DFT results

With HSE12, we obtain for a (100) film of Ni2AgSn (about 9 Å thick ({0001} on the underlying hexagonal axes)) a density of states within about 0.2 eV of the Fermi level of 0.386 states/eV per atom.
Calculations on a (100)-oriented Ca$_3$Pd surface (No. 62) (d$_{slab}$ = 7.7 Å) with DFT (PBEsol) (remark: doubtful) yield a density of states within about 0.2 eV of the Fermi level of 0.798 states/eV per atom.
Calculations on a (100)-oriented Pd$_6$CuAl$_2$ surface (No. 69) (d$_{slab}$ = 8.0 Å) with HSE06 hybrid DFT yield a density of states within about 0.2 eV of the Fermi level of 0.235 states/eV per atom.
With DFT (PBEsol), we obtain for a (110)-oriented TaMo$_8$ surface (No. 139) (d$_{slab}$ = 13.3 Å) a density of states within about 0.2 eV of the Fermi level of 0.765 states/eV per atom.
With vdW-DF2, we obtain for a (001)-oriented Nb$_5$Ru$_6$Pd surface (No. 71) (d$_{slab}$ = 19.1 Å) a density of states within about 0.2 eV of the Fermi level of 0.748 states/eV per atom.
Calculations on a (100)-oriented SrCuPtGe$_2$ surface (No. 119) (d$_{slab}$ = 6.4 Å) with r2SCAN+SOC (remark: doubtful) yield a density of states within about 0.2 eV of the Fermi level of 0.493 states/eV per atom.
Calculations on a (0001)-oriented SrHg$_3$ surface (No. 194) (d$_{slab}$ = 10.2 Å) with r2SCAN meta-GGA (remark: doubtful) yield a density of states within about 0.2 eV of the Fermi level of 0.559 states/eV per atom.
Calculations on a (11$\bar{2}$0)-oriented MnPdS$_2$ surface (No. 166) (d$_{slab}$ = 6.2 Å) with HSE06 hybrid DFT yield a density of states within about 0.2 eV of the Fermi level of 0.279 states/eV per atom, a spin polarisation near the Fermi level of 68.78 % and a largest spin moment on one atom of 4.057 μB.
With vdW-DF2, we obtain for a (010)-oriented TaRuSi surface (No. 11) (d$_{slab}$ = 7.4 Å) a density of states within about 0.2 eV of the Fermi level of 0.754 states/eV per atom.
With HSE06 hybrid DFT, we obtain for a (100)-oriented Mo$_2$Ge$_3$ surface (No. 12) (d$_{slab}$ = 11.1 Å) a density of states within about 0.2 eV of the Fermi level of 0.305 states/eV per atom.
Calculations on a (11$\bar{2}$0)-oriented Ti$_2$CoNi$_2$Si$_4$ surface (No. 156) (d$_{slab}$ = 3.8 Å) with r2SCAN meta-GGA yield a density of states within about 0.2 eV of the Fermi level of 0.683 states/eV per atom.
With HSE06 hybrid DFT, we obtain for the (110) surface of FeIr2Ni8 (C2/m) (6.8 Å film) a density of states within about 0.2 eV of the Fermi level of 0.249 states/eV per atom, a spin polarisation near the Fermi level of -1.99 % and a largest spin moment on one atom of 3.449 μB.
With r2SCAN meta-GGA, we obtain for the (11-20) surface of CrN (P63/mmc) (6.6 Å film) (remark: doubtful) a density of states within about 0.2 eV of the Fermi level of 0.440 states/eV per atom, a spin polarisation near the Fermi level of 2.52 % and a largest spin moment on one atom of 2.307 μB.
With HISS+SOC, we obtain for Sc2GeS (R-3m) a density of states within about 0.2 eV of the Fermi level of 0.147 states/eV per atom.
Calculations on the (010) surface of HfRh6Al5 (Cmmm) (12.6 Å film) with SOGGA yield a density of states within about 0.2 eV of the Fermi level of 0.438 states/eV per atom.
With DFT (PBEsol), we obtain for a (11$\bar{2}$0)-oriented Ti$_2$NbMoC$_4$ surface (No. 166) (d$_{slab}$ = 4.6 Å) a density of states within about 0.2 eV of the Fermi level of 0.527 states/eV per atom.